DFT results

PBEsol run on periclase (magnesium monoxide), chromium at the magnesium position (Cr_Mg), q = +1, 3 unpaired spins finished: distance between Cr and its 6 nearest O neighbours = 2.03 angstrom, Cr–O bond-stretching stiffness for each of the 6 O atoms closest to Cr = 3.8 eV/Å²